{"formula": "NiCuAl2", "sg": "P4/mmm", "case": "(110) surface, 8.3 Å film", "xc": "DFT (PBEsol)", "WF [eV]": 4.77}
{"formula": "rock-salt HfN", "sg": "Fm-3m", "case": "(001) surface, 13.5 Å film", "xc": "r2SCAN+SOC", "WF [eV]": 2.13, "measured": "HfN (Fm-3m): work function 3.7 eV"}
{"formula": "ZrTiSi2", "sg": "Pmn2_1, orthorhombic", "case": "(010) facet, 20.1 Å film", "xc": "DFT (PBE)", "WF [eV]": 2.60}
{"formula": "MoB2", "case": "(11-20) thin film, about 11 Å thick, with Nb for the outermost Mo", "xc": "r2SCAN meta-GGA", "WF [eV]": 4.75}
{"formula": "C", "case": "two-dimensional crystal", "xc": "PBE+D3", "WF [eV]": 4.22}
{"formula": "MoSi2-type FeAl2", "case": "(101) facet, 14.0 Å film", "xc": "DFT (PBEsol)", "remark": "doubtful", "WF [eV]": 4.18}
{"formula": "Zr3Ga2", "sg": "P4/mbm, tetragonal", "case": "(100) facet, 10.9 Å film", "xc": "RPBE", "WF [eV]": 3.56}
{"formula": "HfTaSe4", "case": "bismuth-for-selenium substitution (BiSe) (next to 2 Hf and 1 Ta) in a sheet, 12.5% Bi", "xc": "DFT (PBE)", "remark": "doubtful", "WF [eV]": 4.85}